First-principles data

1. La2YO3 (P-3m1): PBEsol elastic constant C33 204.8 GPa, elastic constant C44 100.4 GPa, Poisson's ratio (Hill average) 0.268, longitudinal speed of sound in a polycrystal 5.771 km/s, transverse speed of sound in a polycrystal 3.248 km/s, elastic Debye temperature 431.9 K
2. SnPbSi (P-3m1): LDA elastic constant C33 85.60 GPa, elastic constant C44 17.67 GPa, Poisson's ratio (Hill average) 0.344, longitudinal speed of sound in a polycrystal 3.192 km/s, transverse speed of sound in a polycrystal 1.558 km/s, elastic Debye temperature 166.1 K
3. YHfZr2N (P4/mmm): PBEsol elastic constant C33 203.8 GPa, elastic constant C44 75.60 GPa, Drude plasma energy (mean over directions) 4.210 eV, Drude plasma energy (in the basal plane) 4.370 eV, Drude plasma energy (along c) 3.870 eV, resistivity times mean free path, ρλ (mean over directions) 10.49 10⁻¹⁶ Ω m²
4. Sr2MgH6 (P-3m1): PBEsol elastic constant C33 97.88 GPa, elastic constant C44 42.99 GPa, Poisson's ratio (Hill average) 0.172, longitudinal speed of sound in a polycrystal 5.630 km/s, transverse speed of sound in a polycrystal 3.544 km/s, elastic Debye temperature 511.7 K
5. Nb3CoAl3Ge2 (P-62m): PBEsol elastic constant C33 242.2 GPa, elastic constant C44 110.8 GPa, Poisson's ratio (Hill average) 0.309, longitudinal speed of sound in a polycrystal 6.215 km/s, transverse speed of sound in a polycrystal 3.270 km/s, elastic Debye temperature 441.9 K
6. Sc2As (P4/nmm): HSE06 elastic constant C33 223.2 GPa, elastic constant C44 61.08 GPa, Poisson's ratio (Hill average) 0.213, longitudinal speed of sound in a polycrystal 6.190 km/s, transverse speed of sound in a polycrystal 3.736 km/s, elastic Debye temperature 454.8 K
7. Mg3Se2Te (I-4m2): PBEsol elastic constant C33 51.20 GPa, elastic constant C44 19.34 GPa, Poisson's ratio (Hill average) 0.359, longitudinal speed of sound in a polycrystal 4.204 km/s, transverse speed of sound in a polycrystal 1.971 km/s, elastic Debye temperature 216.5 K
8. MgPd2Cd3 (P6/mmm): HSE06 elastic constant C33 167.2 GPa, elastic constant C44 32.65 GPa, Poisson's ratio (Hill average) 0.359, longitudinal speed of sound in a polycrystal 3.749 km/s, transverse speed of sound in a polycrystal 1.760 km/s, elastic Debye temperature 215.6 K